Computed values

| Compound | Symmetry | Case | Theory | Remark | Result |
|---|---|---|---|---|---|
| aqueous [Ni(HO₂)₃(H₂O)₃]⁻ ion | - | octahedral, triplet, ligand bound by 3 O, protonated at O ×3; ligand, in any protonation state: peroxide | B3LYP-D4/C-PCM with no outer waters | - | highest harmonic wavenumber 3828 cm-1 |
| baddeleyite-type HfO₂ | - | interstitial N, charge +1, C1 symmetry, atom: the defect's N, with 2 O and 2 Hf as neighbours | r2SCAN meta-GGA | - | on-site force constant (stiffest axis, with all other atoms held) 25.8 eV/Å²; on-site force constant (middle axis, with all other atoms held) 17.2 eV/Å²; on-site force constant (softest axis, with all other atoms held) 12.7 eV/Å² |
| Cu | Fm3̄m | suspended 0.48 nm diameter [111]-oriented nanowire, 10 atoms per unit cell, T = 300 K, transport along the wire axis | PBEsol on rescaled r2SCAN geometries | not checked against measurements; partly reconstructed from the ideal cut | ballistic conductance 3.00 G₀; ballistic conductance per cross-sectional area 1.27 ×10¹⁵ S/m²; ratio to the bulk's ballistic conductance per area 1.13; ratio to the bulk's conductivity (at the same constant relaxation time) 1.08 |
| MeOH adsorbed on fluorinated bixbyite Y2O3(111), with 3.1 bridging F per nm² | - | adsorbed as the whole molecule, 0.52 per square nanometre | RPBE-D3//r2SCAN+rVV10 | not checked against measurements | adsorption energy (negative if bound) -1.03 eV |
| amorphous In-Ga-Zn-O (In:Ga:Zn = 5:1:3) | - | O atom (bonded to 3 In and 1 Zn at 2.07 to 2.24 Å), defect-free quenched configuration #3 | HSE06 on r2SCAN geometries | such values missed their lab check; a learned potential made the glass | quadrupole coupling C_Q of ¹⁷O -1.12 MHz |
| an isolated pair of neutral Fe and Te atoms | - | lowest electronic state found, head-on collision, by centre-of-mass energy | scalar-relativistic CCSD(T) | not checked against measurements | distance of closest approach (at 3000 eV) 0.4444 Å |
| monoclinic ZrO₂ | - | pair made of interstitial F and interstitial H, charge -1, spin 1/2, about C1 symmetry, nucleus: Zr with 7 O at 2.08 to 2.27 Å, 3.24 Å from the atom with the most spin | PBEsol on HSE06 geometries | hardly checked against measurements for such a metal; this charge is never the stable one; the orbital term is left out, and may be large; the isotropic part lacks core polarization | axial ⁹¹Zr hyperfine coupling b (A∥ = a + 2b) -5.35 MHz |
| diamond cubic Si | - | Ni substitutional, charge -2, spin 1, about C3v symmetry, nucleus: Si with 1 Ni at 2.26 Å and 3 Si at 2.33 to 2.34 Å, 2.26 Å from the atom with the most spin | r2SCAN on HSE06 geometries | rough, as it's sensitive to the k-mesh; the isotropic part lacks core polarization | isotropic ²⁹Si hyperfine coupling a 11.5 MHz; axial ²⁹Si hyperfine coupling b (A∥ = a + 2b) -0.28 MHz |
| Heusler Ni₂HfAl | - | relaxed using the r2SCAN functional | DFT (PBEsol) | - | product ρλ of resistivity and mean free path (constant mean free path) 9.34 ×10⁻¹⁶ Ω m² |
| Pt solute atom at the [11̄0]-axis Σ3 symmetric tilt CSL boundary on the (112) plane of bcc Mo | - | solute concentration at the boundary of 1 atom/0.73 nm² | DFT (PBEsol) | only its sign in r2SCAN was checked against measurements | Rice-Wang change in the work of separation per solute atom (negative if embrittling) (solute at its most stable site on either fracture surface) -0.64 eV |
| amorphous In-Ga-Zn-O (In:Ga:Zn = 4:2:3) | - | O atom (bonded to 2 In and 1 Ga; 3.03 Å from the defect) at an O vacancy (charge +2; the missing O was bonded to 1 In, 1 Ga and 1 Zn; nearest metals Zn at 2.2 Å, In at 2.2 Å, Ga at 2.3 Å, Zn at 3.3 Å and In at 3.4 Å) | HSE06 on r2SCAN geometries | such values missed their lab check; a learned potential made the glass | quadrupole coupling C_Q of ¹⁷O 5.42 MHz |
| amorphous InGaZnO4 | - | Ga atom (neighbours O at 1.83, 1.84 and 1.92 Å; H at 1.62 Å; nearest metal In at 3.08 Å; 1.62 Å from the defect) at an O vacancy holding one H (charge +1; as H on metal; the missing O was bonded to 2 In and 1 Ga; nearest metals Ga at 1.8 Å, In at 2.2 Å, In at 3.0 Å, Ga at 3.7 Å and Ga at 3.7 Å) | LAK on r2SCAN geometries | such values missed their lab check; a learned potential made the glass; the sign means little, as η is near 1 | quadrupole coupling C_Q of ⁷¹Ga -16.9 MHz; field-gradient asymmetry η 0.92 |
| a-Ta₂O₅ (4.7 OH/nm²) | - | HfCl4 adsorbed on a full inhibitor layer of butylphosphonic acid (bound by BuPO3H2 + OH* → PC4H10O3* + H2O; 4.7 per nm²), less one molecule per cell,, 1.27 nm² slab cell, gas phase at 10 Pa | transition-state theory on r2SCAN+rVV10 | not checked against measurements; one patch of a glass that a learned potential made; the reference layer relaxed to a lower form; the slab has a lower form; with estimated vibrations | log10 of the equilibrium fractional coverage by the intact molecule, ignoring reactions (250 °C) 0.0 |
| Ca₃Au₄ | R3̄ | relaxed using the r2SCAN functional | HSE06 + Boltzmann transport with a constant mean free path | not checked against measurements | transverse orbital magnetoresistance Δρ/ρ (averaged over three axes, with field times mean free path at 100 T nm) 4.7 %; transverse orbital magnetoresistance Δρ/ρ (averaged over three axes, with field times mean free path at 1000 T nm) 98 %; longitudinal orbital magnetoresistance Δρ/ρ (averaged over three axes, with field times mean free path at 100 T nm) 2.4 %; longitudinal orbital magnetoresistance Δρ/ρ (averaged over three axes, with field times mean free path at 1000 T nm) 40 % |
| amorphous SiO2 with 4.1 OH per nm² | - | reaction O-H* + AlEt3 → O-AlEt2* + C2H6 (AlEt3 = triethylaluminium), 1.45 nm² cell, gas at 10 Pa | transition-state theory on ωB97M-V//r2SCAN+rVV10 | r2SCAN+rVV10 missed its lab check on sticking probabilities; one patch of a glass that a learned potential made; the slab has a lower form | Arrhenius activation energy of the reaction from the adsorbed state (250 °C) 0.24 eV; log10 of the rate constant of the reaction from the adsorbed state in s⁻¹ (250 °C) 11.1; log10 of the reverse rate constant in s⁻¹ (250 °C) -7.2; log10 of the reaction probability per collision (250 °C) 0.0 |
| adsorbed SiClF₃ on Si-terminated tetragonal MoSi₂(112) | - | - | RPBE//rev-vdW-DF2 | the same calculation in rev-vdW-DF2 missed its lab check | adsorption energy (negative if bound) 0.12 eV; formation energy (against HF(g), SiH4(g), HCl(g) and H2(g)) -4.04 eV |
| bare (100) face of TiN | - | reaction [C4H10O3P]* + Mo(PhEt)2 → [C4H10O3P]Mo(PhEt)* + PhEt (Mo(PhEt)2 = bis(ethylbenzene)molybdenum) at a full inhibitor layer of butylphosphonic acid (bound by BuPO3H2 → PC4H10O3* + ½ H2; 5.6 per nm²), less one molecule per cell,, 1.78 nm² slab cell, gas phase at 10 Pa | transition-state theory on r2SCAN+rVV10 | not checked against measurements; from a constrained structure, not a true saddle; its electronic state is in doubt; with estimated vibrations | log10 of the prefactor of the reaction from the adsorbed state in s⁻¹ (250 °C) 12.8; log10 of the rate constant of the reaction from the adsorbed state in s⁻¹ (250 °C) -38.9 |
| gas-phase dissociative electron attachment e⁻ + SiMe2(OMe) → SiMe(OMe)⁻ + CH3 | - | - | ωB97M-V//ωB97X-D3(BJ) | not checked against measurements | thermochemical threshold energy at 0 K 2.08 eV |
| gaseous tetraethoxozirconium (Zr(OEt)4) | - | C atom (bonded to 3 H and C; one of 4 alike), in the isolated-molecule limit | r2SCAN+rVV10 | - | bond length C-H 1.09 Å; bond length C-C 1.52 Å |
| breaking of the Si-O bond in a cluster model of SiO₂, Si(OSiH₃)₂F-OSiH₃, by H₃PO₄ with H₃O⁺ participation in the aqueous phase | - | 3 extra explicit H2O, [preassociated etchant] = 1 M, associative mechanism | ωB97M-V/SMD//B3LYP-D4 | this method missed its lab check | gas-phase electronic part of the Gibbs energy barrier at 25 °C -6.6 kJ/mol; continuum solvation part of the Gibbs energy barrier at 25 °C -2.6 kJ/mol; zero-point part of the Gibbs energy barrier at 25 °C 6.9 kJ/mol; thermal enthalpy part of the Gibbs energy barrier at 25 °C -2.7 kJ/mol; entropic (-TΔS) part of the Gibbs energy barrier at 25 °C 65.8 kJ/mol |
| the gas-phase dissociation ZnH(iPr)⁺ → ZnH + iPr⁺ | - | - | ωB97M-V//ωB97X-D3(BJ) | not checked against measurements; unsure, as CCSD(T) disagrees | dissociation energy at 0 K 1.58 eV |
| SiHCl* → SiCl* + H* on the Si-terminated Mo₃Si(110) surface | - | - | RPBE//rev-vdW-DF2 | not checked against measurements | reaction energy (each species adsorbed separately) 0.26 eV |
| loss of one Cl atom from adsorbed AlClI to the Al/Rh-terminated RhAl(110) surface, leaving AlI* and Cl* | - | - | harmonic transition-state theory on RPBE//rev-vdW-DF2 | a pose with a barely broken bond is lower; a lower path, on which other bonds change too, may exist | log10 of the forward rate constant in s⁻¹ (200 °C) 6.2; log10 of the forward rate constant in s⁻¹ (300 °C) 7.2; log10 of the forward rate constant in s⁻¹ (400 °C) 8.0 |
| gaseous CH2I | - | name: iodomethyl radical | B2GP-PLYP-D3(BJ)//ωB97X-D3(BJ) | not checked against measurements | vertical ionization energy 8.32 eV; vertical electron affinity 0.39 eV; adiabatic electron affinity 1.02 eV; anion vertical detachment energy 1.83 eV |
| clean (0001) facet of Ru | - | reaction Ru(dmbd)(CO)3 → Ru(dmbd)(CO)2* + CO* (Ru(dmbd)(CO)3 = tricarbonyl(2,3-dimethylbutadiene)ruthenium) at a full inhibitor layer of ethanol (bound by EtOH → C2H5O* + ½ H2; 5.7 per nm²), less one molecule per cell,, lateral cell area: 1.57 nm² | r2SCAN+rVV10 | the inhibitors move aside, over an unknown barrier | Bader charge of the reacting C atom at the transition state 0.70 e |
| zinc-blende GeSi | - | interstitial Ru | r2SCAN meta-GGA | - | Bader charge of the Ru atom (defect charge +1) -0.36 e; Bader charge of the Ru atom (defect charge 0) -0.37 e |
| near-interfacial V_O in an amorphous HfO₂/In₃GaZn₂O₈ bilayer, both layers amorphous | - | 2.0 Å into the amorphous In3GaZn2O8 from interface 2, total charge 0, reaction: the O vacancy + H2 → 2 H on its cations | r2SCAN meta-GGA | one path at one site in one model; the reactants have a lower arrangement; only H's modes are counted, with one too many at the saddle; not checked against measurements | zero-point correction to the forward barrier (with hydrogen) -0.004 eV; zero-point correction to the forward barrier (with deuterium) -0.003 eV; zero-point correction to the reverse barrier (with hydrogen) -0.004 eV; zero-point correction to the reverse barrier (with deuterium) -0.003 eV; zero-point correction to the reaction energy (with hydrogen) 0.000 eV; zero-point correction to the reaction energy (with deuterium) 0.000 eV |
| a free-standing (101) film of 6 cation layers cut from tetragonal (P42/nmc) Hf0.5Zr0.5O2 | - | indexed on a 3.6 × 3.6 × 5.2 Å cell, Hf and Zr in alternate planes, bare, doped with 1 Si for Hf per 45 Å² cell, dopants in the middle layers | r2SCAN+rVV10 | not checked against measurements | mean effective coordination number of Si 4.0; mean bond length of Si 1.687 Å; mean Bader charge of Si 3.20 e; mean change in the bond vectors far from the dopants 0.11 Å |
| CH₃N(CH₃)CH₂CN(CH₂)CH₃ on the Si-terminated (111) surface of NiSi₂ | - | - | rev-vdW-DF2 | this method missed its lab check | formation energy (against CH4(g), NH3(g) and H2(g)) 5.31 eV |
| one Hf atom on free-standing pristine monolayer 1T-SnS2 | - | - | HSE06+rVV10 on r2SCAN+rVV10 geometries | not checked against measurements; assumes that the spin changes freely | barrier to pass through the sheet from its deepest site 3.67 eV |
| gas-phase dissociative ionization e⁻ + Zr(NEt2)2 → Zr(NEt2) + NEt2⁺ (rearranged) + 2 e⁻ | - | - | r2SCAN-D4//ωB97X-D3(BJ) | not checked against measurements; a ground state's spin is unsure | thermochemical threshold energy at 0 K 9.10 eV |
| gas-phase reaction Cr(tfac)3 → Cr(tfac)2 + tfac | - | tfac: trifluoroacetylacetonato | ωB97M-V//PBE0-D3(BJ) | not checked against measurements | bond dissociation enthalpy at 298 K 322.1 kJ/mol; Gibbs energy of reaction at 298 K and 1 bar 255 kJ/mol; Gibbs energy of reaction at 500 K and 1 bar 208 kJ/mol; Gibbs energy of reaction at 700 K and 1 bar 162 kJ/mol |